Calculated properties

When trigonal Y2UO6 in P-3m1 is calculated with r²SCAN, the formation enthalpy is -3.72 eV per atom.
We ran VASP (PBEsol) on TiRu (B2) for Ru richness = 0 and found that its fractional area of the dominant facet family is 78.3 %, its avg. workfunction is 3.55 eV and its avg. surface stress is 2.63 N/m.
When a (0001)-oriented surface of rhombohedral ThZnPN in R-3m (atoms: as cut) is calculated with HSE06, with the vacuum from r2SCAN+rVV10, the HSE06 ionization potential is 4.15 eV and the E_vac − EC (HSE06) is 2.32 eV.
We ran DD-r2SCANH with spin-orbit coupling on hexagonal CsYO2 in P63/mmc and found that its DD-r²SCANH Eg(min. direct) − Eg(fundamental) is 0.29 eV.
We ran r²SCAN on CaTm2S4 in Imma (remark: 4f moments left out) and found that its net magnetic moment μ is 0.00 μB per atom.
When monoclinic Nb3Sn8 in C2/c (spin-unpolarized) is calculated with r2SCAN+rVV10, the mass density is 7.92 g/cm3, the cohesive energy of the solid is 4.44 eV per atom and the N(EF) is 0.507 per eV per atom.
We ran RPBE on a (111)-oriented surface of orthorhombic YOs2B2 in Fddd and found that its N adsorption energy (RPBE) is -1.03 eV.
When the Cd defect in 4e17 cm⁻³ doped Ga20In16N36 of thickness 400 nm is calculated with VASP (PBE+U), the open-circuit voltage is 1.45 V.
When monoclinic GaAlO3 in C2/m is calculated with r²SCAN, the hydrogenic donor ionization energy ED is 67.99 meV, the orbit radius of a donor electron in the hydrogenic model is 11.1 Å and the total (electronic + ionic) dielectric constant ε0 for screening of a point charge is 9.5.
We ran DD-r2SCANH with spin-orbit coupling on tetragonal CuKrI in P4/nmm and found that its calculated energy band gap is 4.59 eV.
We ran PBE barriers and bonds in kinetic Monte Carlo on Rh-on-Rh(100) growth (substrate temperature 700 K, deposition rate 3 ML/s) and found that its log₁₀ of the surface density of islands in 1/cm² is 12.48 and its uncovered fraction of the seed surface after depositing 1 ML is 8.55 %.
When MoTe2:Zr (N_Zr = 10^16.48 cm⁻³, T_growth = 800 °C, anion share = 0.35) is calculated with VASP (PBEsol), the log10 of the hole concentration in cm⁻³ is 16.48, the acceptor binding energy is 0.103 eV, the log10 of the solubility limit in cm⁻³ is 19.18 and the supersaturation of the dopant is -0.618 eV.
When a (0001)-oriented surface of rhombohedral CaMo2N3 in R3m (different surface termination) is calculated with r2SCAN+rVV10, the surface formation energy is 3.47 J m⁻².
When tetragonal CaFeIrSi2 in I-4m2 (spin-unpolarized) is calculated with r²SCAN, the calculated energy band gap is 0.00 eV.
When orthorhombic BaZnO2 in Cmcm is calculated with r²SCAN, the calculated lowest direct bandgap is 2.82 eV.
We ran r²SCAN on cubic Ba2YFeO6 in Fm-3m and found that its net magnetic moment μ is 0.00 μB per atom.